Computed values

Formula, Symmetry, Theory, Direct–fundamental bandgap difference ΔEg (PBEsol-1/2) [eV]
SrAl2Ge2, P-3m1, PBEsol-1/2, 0.21